At the GGA-PBEsol level, monoclinic ordered W₀.₅Mo₀.₅Si₂ (C2/m, No. 12) shows a minimum interatomic distance of 2.585 Å.